NbWMo2S8 (space group P3m1)
functional: PBE+D3(BJ)
remark: doubtful
DOS near EF (about ±0.4 eV): 0.187 states/eV per atom